Simulation summary

## Ti6Sn2As in P-62m
r²SCAN results
mass per unit volume: 6.18 g/cm³
energy above the lowest-energy combination of other phases: 0 meV/atom
cohesion energy: 4.73 eV per atom
N(E_F): 0.55 per eV per atom

## YGa6 in P4/nbm
r2SCAN+rVV10 results
mass per unit volume: 6.46 g/cm³
energy above the lowest-energy combination of other phases: -12 meV/atom
cohesion energy: 3.58 eV per atom
N(E_F): 0.14 per eV per atom

## InGeSe3 in R-3
r2SCAN+rVV10 results
mass per unit volume: 5.52 g/cm³
energy above the lowest-energy combination of other phases: -44 meV/atom
cohesion energy: 3.48 eV per atom

## Pd2Pt5Zn in I4/mmm
r²SCAN results
mass per unit volume: 17.45 g/cm³
energy above the lowest-energy combination of other phases: -7 meV/atom
cohesion energy: 4.98 eV per atom
N(E_F): 0.83 per eV per atom

## Sr2P2Se6 in P21/c
r²SCAN results
mass per unit volume: 4.31 g/cm³
energy above the lowest-energy combination of other phases: -144 meV/atom
cohesion energy: 3.70 eV per atom

## double perovskite Ba2CoMoO6
r2SCAN+U results
mass per unit volume: 6.56 g/cm³
energy above the lowest-energy combination of other phases: -36 meV/atom

## In2MoO6 in P321
r²SCAN results
mass per unit volume: 6.37 g/cm³
cohesion energy: 4.95 eV per atom

## YWN2 in Pnma
r²SCAN results
mass per unit volume: 10.43 g/cm³
energy above the lowest-energy combination of other phases: -2 meV/atom
cohesion energy: 6.67 eV per atom
N(E_F): 0.06 per eV per atom

## CaRhAu in Imma
r²SCAN results
mass per unit volume: 9.81 g/cm³
energy above the lowest-energy combination of other phases: 21 meV/atom
cohesion energy: 4.23 eV per atom
N(E_F): 0.69 per eV per atom

## CuPt(CN)4 in Cmcm
r2SCAN+rVV10 results
mass per unit volume: 3.68 g/cm³
energy above the lowest-energy combination of other phases: 383 meV/atom
cohesion energy: 5.70 eV per atom

## HfMnB3 in Cmcm, no spin
r²SCAN results
mass per unit volume: 9.60 g/cm³
cohesion energy: 6.24 eV per atom
N(E_F): 0.536 per eV per atom

## CaCdSe2 in P-4m2
r2SCAN+rVV10 results
mass per unit volume: 4.09 g/cm³
energy above the lowest-energy combination of other phases: 206 meV/atom
cohesion energy: 3.56 eV per atom

## silicon
r²SCAN results
mass per unit volume: 2.31 g/cm³
energy above the lowest-energy combination of other phases: 0 meV/atom
cohesion energy: 4.67 eV per atom
observed: density 2329 kg/m³ (diamond cubic, 298 K), cohesive energy 4.62 eV per atom

## Sc5Ir4Ge10 in P4/mbm
r²SCAN results
mass per unit volume: 8.48 g/cm³
energy above the lowest-energy combination of other phases: 28 meV/atom
cohesion energy: 5.32 eV per atom
N(E_F): 0.37 per eV per atom

## La3InO6 in Ia-3
r2SCAN+rVV10 results
mass per unit volume: 6.17 g/cm³
energy above the lowest-energy combination of other phases: 124 meV/atom
cohesion energy: 6.42 eV per atom

## LaCu4Zn8 in I4/mmm
r²SCAN results
mass per unit volume: 7.90 g/cm³
energy above the lowest-energy combination of other phases: 47 meV/atom
cohesion energy: 2.61 eV per atom
N(E_F): 0.43 per eV per atom